First-principles data

According to PET-OMat-S (machine-learned potential), monoclinic GePb₃C₃Sn (Cm) has a ΔH_f of 1.11 eV/atom.

At the hybrid DFT (HSE06) level, orthorhombic Ca₂SiAl (Cmcm) shows a ΔH_f of -0.33 eV/atom.

At the LAK level, Ru2InSn (P4/mmm) shows a ΔH_f of -0.08 eV/atom.

According to DFT (PBEsol), Rb2TaNbO6 (Imm2) has a ΔH_f of -2.59 eV/atom.

According to hybrid DFT (HSE06), hexagonal NbTiGeC (P6₃mc) has a ΔH_f of -0.80 eV/atom.

According to DFT (r2SCAN), rhombohedral ordered Mg₀.₈Cd₀.₂S (R3m) has a ΔH_f of -1.49 eV/atom.

At the hybrid DFT (HSE06) level, rhombohedral Al₅PBi₂Sb₂ (R3m) (remark: doubtful: it includes the strain energy of another functional's geometry) shows a ΔH_f of -0.20 eV/atom.

According to DFT (r2SCAN), monoclinic C₂Si₃ (C2/m) has a ΔH_f of 0.32 eV/atom.

According to DFT (PBEsol), tetragonal Ag₈Cu (I4/mmm) has a ΔH_f of 0.03 eV/atom.

At the vdW-DF-cx level, triclinic HfSe₂Cl₂ (P1̄) (remark: doubtful: it includes the strain energy of another functional's geometry) shows a ΔH_f of -1.38 eV/atom.

According to r2SCAN+D3(BJ), tetragonal CdRb₂F₂Cl₂ (I4/mmm) has a ΔH_f of -2.42 eV/atom.

At the optB88-vdW level, orthorhombic ZrHf₃CN₃ (Pmm2) shows a ΔH_f of -1.78 eV/atom.